When B20 CoSi in P213 is calculated with PBEsol, the a is 4.387 Å. When it is measured, a = 4.447 Å (FeSi type (B20), X-ray diffraction).
When the ordered In0.5Ga0.5As0.5Sb0.5 (11-20) surface in R3m, no. 160 (film 6.4 angstroms in thickness) is calculated with WC, the ionization potential (IP) is 4.71 eV.
When a neutral vacant S site in Zr2CS MAX phase (32-atom cell, μi = μi(pure element)) is calculated with r2SCAN, the formation energy E_f is 4.51 eV.
We ran PBE on the CoAu (110) surface in P4/mmm, no. 123 (film 3.9 angstroms in thickness) and found that its E_surf is 1.20 J m-2.
When ordered Cd0.5Hg0.5I2 in P-4m2, no. 115 is calculated with r2SCAN+D3(BJ), the calculated largest energy gap near the Fermi level is 1.903 eV and the calculated ε(lowest unoccupied) − ε(highest occupied) is 1.903 eV.
We ran LDA on a Bi dopant on a Co site in NiCoO2 in R-3m, no. 166 (1 of 7 replaced) (remark: doubtful: it includes the strain energy of another functional's geometry) and found that its energy of substitution is 3.54 eV.
We ran rSCAN on a 2D form of CdCl2 in R-3m, no. 166 (1-layer slab) and found that its ionization potential (IP) is 8.44 eV.
We ran MACE-MPA-0 (machine-learned potential) on HfTaSi4 in C2/m, no. 12 and found that its average volume per atom is 15.4 Å3/atom.